Computed values

We ran ωB97M-V//ωB97X-D3(BJ) on the gas-phase dissociation Pd(OAc)⁻ (rearranged) → Pd⁻ + OAc (remark: not checked against measurements) and found that its dissociation energy at 0 K is 3.95 eV.